Computed values

Al2ScYN4 (space group Cm, monoclinic) / DFT-r2SCAN / mean Al–neighbor distance (6 nearest neighbors): 2.178 angstrom
Al (space group Fm-3m) / DFT-PBE / theoretical bandgap: 0.00 eV [lab value: band gap = 0 eV (a metal, no gap)]
WSSe, two-dimensional structure, two monolayers stacked with a 180° twist, sulfur above selenium / DFT-PBE (remark: doubtful) / IP: 4.26 eV
AsSbSe2Te, sheet, two layers, parallel, Se over Se / SevenNet-0+D3(BJ) (machine-learned potential) / adhesion energy between the two layers: 0.247 J/m^2
CoNi3Al8 (space group C2/m) / DFT-r2SCAN / DOS within ~0.4 eV of EF: 0.462 states/eV per atom
CuPt-ordered Ga0.5Al0.5As / DFT-PBEsol (remark: doubtful: it includes the strain energy of another functional's geometry) / formation energy: -0.36 eV per atom
CeLaCl6 (space group P-6, hexagonal) / DFT-PBE / cell length a: 7.608 angstrom / length of lattice vector c: 4.303 angstrom / calculated density: 3.786 g cm⁻³ / mean nearest-neighbour distance: 2.931 angstrom / mean Cl–neighbor distance (11 nearest neighbors): 3.302 angstrom
rutile titanium dioxide / DFT (LDA) / GH: 111.6 GPa / isotropic Young's modulus in the Voigt–Reuss–Hill (VRH) scheme: 291.7 GPa / second-order elastic constant C11: 294.9 GPa / second-order elastic constant C12: 231.0 GPa / second-order elastic constant C13: 180.1 GPa / second-order elastic constant C33: 535.8 GPa [lab value: shear modulus = 110 GPa (rutile, 298 K), Young's modulus = 283 GPa (rutile, ceramic), C11 = 271.43 GPa (rutile, single crystal, 298 K), C12 = 177.96 GPa (rutile, single crystal, 298 K), C13 = 146 GPa (rutile, 298 K), C33 = 480 GPa (rutile, 298 K)]